NH3 adsorbed on the clean Ir(111) surface, undissociated, 0.98 molecules/nm² by RPBE => shortest bond from adsorbate N to surface Ir 2.19 Å